Calculated properties

a-Hf0.7B0.3O1.85 deposited on ML MoS2 / dielectric-dependent PBE0 (remark: a learned potential made the glass; this method failed its lab check) / calculated insulator gap 6.815 eV
a-Ge0.7Hf0.3O2 deposited on ML MoTe2 / dielectric-dependent PBE0 (remark: a learned potential made the glass; this method failed its lab check) / calculated insulator gap 6.585 eV
amorphous Y0.8Si0.2O1.6 on InGaSb2 / dielectric-dependent PBE0 (remark: a learned potential made the glass; this method failed its lab check) / calculated insulator gap 6.270 eV
a-Ca0.7Al0.3O0.84N0.21 deposited on GaN / dielectric-dependent PBE0 (remark: a learned potential made the glass) / calculated insulator gap 3.838 eV
a-Ti0.6Mg0.4O1.6 deposited on GaN / dielectric-dependent PBE0 (remark: a learned potential made the glass) / calculated insulator gap 5.182 eV
a-Sc0.6Ta0.4O1.9 deposited on GaN / dielectric-dependent PBE0 (remark: a learned potential made the glass) / calculated insulator gap 5.772 eV
a-Ta0.6Ti0.4O2.3 deposited on 4H-SiC / dielectric-dependent PBE0 (remark: a learned potential made the glass) / calculated insulator gap 5.302 eV
a-Sn0.8Zr0.2O2 deposited on 4H-SiC / dielectric-dependent PBE0 (remark: a learned potential made the glass) / calculated insulator gap 3.491 eV
a-AlGaO3 deposited on GaAs / dielectric-dependent PBE0 (remark: a learned potential made the glass; this method failed its lab check) / calculated insulator gap 5.827 eV
a-Al2Ca2O5 deposited on 4H-SiC / dielectric-dependent PBE0 (remark: a learned potential made the glass) / calculated insulator gap 6.349 eV
amorphous Si0.9Al0.1O1.95 on InAlAs2 / dielectric-dependent PBE0 (remark: a learned potential made the glass; this method failed its lab check) / calculated insulator gap 9.317 eV
amorphous Tb2Ti2O7 on GaN / dielectric-dependent PBE0 (remark: a learned potential made the glass; 4f levels left out) / calculated insulator gap 5.229 eV
a-Al0.8Dy0.2O1.5 deposited on GaN / dielectric-dependent PBE0 (remark: a learned potential made the glass; 4f levels left out) / calculated insulator gap 6.822 eV
a-Hf0.7Si0.3O2 deposited on InGaSb2 / dielectric-dependent PBE0 (remark: a learned potential made the glass; this method failed its lab check) / calculated insulator gap 6.901 eV
a-Mg0.9Al0.1O1.05 deposited on GaN / dielectric-dependent PBE0 (remark: a learned potential made the glass) / calculated insulator gap 5.724 eV
a-Si0.8Al0.2O1.9 deposited on ML MoTe2 / dielectric-dependent PBE0 (remark: a learned potential made the glass; this method failed its lab check) / calculated insulator gap 8.977 eV
a-Al0.7Y0.3O1.5 deposited on Si / dielectric-dependent PBE0 (remark: a learned potential made the glass; this method failed its lab check) / calculated insulator gap 6.579 eV
a-Hf0.8Ti0.2O1.45N0.36 deposited on Ge / dielectric-dependent PBE0 (remark: a learned potential made the glass; this method failed its lab check) / calculated insulator gap 4.471 eV
a-Al2O3 deposited on GaN / dielectric-dependent PBE0 (remark: a learned potential made the glass) / calculated insulator gap 7.250 eV
a-ZrO1.45N0.36 deposited on Si / dielectric-dependent PBE0 (remark: a learned potential made the glass; this method failed its lab check) / calculated insulator gap 4.139 eV
a-Ge0.6Ba0.4O1.6 deposited on 4H-SiC / dielectric-dependent PBE0 (remark: a learned potential made the glass) / calculated insulator gap 6.058 eV
a-Ga0.9Ba0.1O1.45 deposited on 4H-SiC / dielectric-dependent PBE0 (remark: a learned potential made the glass) / calculated insulator gap 5.096 eV
a-Hf0.9Be0.1O1.9 deposited on 4H-SiC / dielectric-dependent PBE0 (remark: a learned potential made the glass) / calculated insulator gap 6.090 eV
amorphous Al2Mg2O5 on GaN / dielectric-dependent PBE0 (remark: a learned potential made the glass) / calculated insulator gap 6.592 eV